Simulation summary

Crystal  Symmetry  Method  Result
mu-Mo₆Co₇  -  PBEsol+DMFT  largest local d moment surviving at long times in the paramagnet 0.540 Bohr magnetons; maximum instantaneous local moment of a d shell 1.800 Bohr magnetons; QP mass enhancement 1.437
Rb₂CuAuI₆  I4/mmm, No. 139  PET-OMAD-S (machine-learned potential)  V/N 37.5 Å³ per atom